Computed values

orthorhombic perovskite lanthanum gallate (strained +3.6% in shear between [100] and [010]) was studied in BEEF-vdW, where its elastic strain energy equals 4.790 meV/atom and its shear stress equals 3.391 GPa.
FeGa2Te4 (P-42m) (uniaxial strain ∥ [001]: -3.6%, transverse dimensions constant) was studied in PET-OMat-S (machine-learned potential) (remark: not the ground state), where its elastic strain energy equals 4.868 meV/atom and its uniaxial stress (+ tensile, − compressive) equals -1.484 GPa.
delafossite copper aluminum oxide (R-3m) (+1.6% strain applied along the [11-20] axis) was studied in r2SCAN, where its elastic strain energy equals 2.203 meV/atom and its uniaxial stress (+ tensile, − compressive) equals 4.394 GPa.
Within LDA, In4Al2AsSb5 (P3m1) (+2% (0001) biaxial strain) is found to have an elastic strain energy of 8.017 meV/atom and an average of the two in-plane principal stresses (tension taken as positive) of 1.989 GPa.
Within PBEsol, Rb2SeCl4IBr (I4mm) ((110) plane strained biaxially by +2.4%, remaining dimensions unchanged) is found to have an elastic strain energy of 2.868 meV/atom and an average of the two in-plane principal stresses (tension taken as positive) of 0.578 GPa.
Within SevenNet-0+D3(BJ) (machine-learned potential), antimonselite (antimony selenide) (-2% (010) biaxial strain) is found to have an elastic strain energy of 2.631 meV/atom and an average of the two in-plane principal stresses (tension taken as positive) of -0.836 GPa.
Within PBEsol, RbHS (Cmcm) (+1% biaxial strain in the (001) plane) is found to have an elastic strain energy of 0.339 meV/atom and an average of the two in-plane principal stresses (tension taken as positive) of 0.217 GPa.
Pb4CdSTe4 (R-3m) ((0001) plane strained biaxially by +1.6%, remaining dimensions unchanged) was studied in PET-OMAD-S (machine-learned potential), where its elastic strain energy equals 4.426 meV/atom and its average of the two in-plane principal stresses (tension taken as positive) equals 1.425 GPa.
Within AM05, cinnabar-type mercury telluride (-2% (11-20) biaxial strain) is found to have an elastic strain energy of 5.926 meV/atom and an average of the two in-plane principal stresses (tension taken as positive) of -1.727 GPa.
Within rev-vdW-DF2, magnesium telluride (R-3m) (+0.5% (0001) biaxial strain) is found to have an elastic strain energy of 0.386 meV/atom and an average of the two in-plane principal stresses (tension taken as positive) of 0.369 GPa.
Within PBEsol, rock-salt strontium oxide (Fm-3m) (strained +2.4% in shear between [001] and [110]) is found to have an elastic strain energy of 1.646 meV/atom and a shear stress of 1.304 GPa.
AgBi3S6 (P-1) (-0.8% uniaxial strain along [010]) was studied in PBEsol, where its elastic strain energy equals 0.285 meV/atom and its uniaxial stress (+ tensile, − compressive) equals -0.509 GPa.
CuAu-ordered copper indium sulfide (P-4m2) ((001) plane strained biaxially by +1%, remaining dimensions unchanged) was studied in PET-MAD-S 1.6+D3(BJ) (machine-learned potential), where its elastic strain energy equals 2.062 meV/atom and its average of the two in-plane principal stresses (tension taken as positive) equals 1.545 GPa.
Within PET-OMat-S (machine-learned potential), CoPd5 (P-62m) (+0.75% (10-10) biaxial strain) is found to have an elastic strain energy of 1.136 meV/atom and an average of the two in-plane principal stresses (tension taken as positive) of 1.681 GPa.
Within PET-OMat-S (machine-learned potential), Ta4N3 (I4/mmm) (+2.4% strain applied along the [001] axis) is found to have an elastic strain energy of 10.22 meV/atom and a uniaxial stress (+ tensile, − compressive) of 11.06 GPa.
hafnium oxide (Pca2_1) (-0.5% strain applied along the [100] axis) was studied in PBEsol, where its elastic strain energy equals 0.280 meV/atom and its uniaxial stress (+ tensile, − compressive) equals -1.632 GPa.
NaCaLaF6 (P3) (-1% biaxial strain in the (0001) plane) was studied in vdW-DF3-opt1, where its elastic strain energy equals 1.110 meV/atom and its average of the two in-plane principal stresses (tension taken as positive) equals -1.319 GPa.
Within CHGNet 0.3.0 (machine-learned potential), Hf2ZrTiO8 (Cmm2) (-1.2% (001) biaxial strain) is found to have an elastic strain energy of 3.717 meV/atom and an average of the two in-plane principal stresses (tension taken as positive) of -4.002 GPa.
Within r2SCAN, SrB2PtO6 (R-3) (+3% biaxial strain in the (11-20) plane) is found to have an elastic strain energy of 12.67 meV/atom and an average of the two in-plane principal stresses (tension taken as positive) of 5.747 GPa.
Pt2Cu5Ni (I4/mmm) (-2% biaxial strain in the (100) plane) was studied in HSE06, where its elastic strain energy equals 8.536 meV/atom and its average of the two in-plane principal stresses (tension taken as positive) equals -5.776 GPa.
Within LDA, InAl4Sb5 (I-4m2) (-0.8% (001) biaxial strain) is found to have an elastic strain energy of 0.985 meV/atom and an average of the two in-plane principal stresses (tension taken as positive) of -0.681 GPa.
gold (Fm-3m) (+3% (111) biaxial strain) was studied in r²SCAN+rVV10 (remark: doubtful), where its elastic strain energy equals 9.420 meV/atom.
Ba5Te3SSe (Cm) (strained +5.4% in shear between [001] and [010]) was studied in PBEsol, where its elastic strain energy equals 9.974 meV/atom and its shear stress equals 1.549 GPa.
BeZnSTe (R3m) (+1.6% strain applied along the [0001] axis) was studied in PET-OMAD-S (machine-learned potential), where its elastic strain energy equals 1.916 meV/atom and its uniaxial stress (+ tensile, − compressive) equals 1.828 GPa.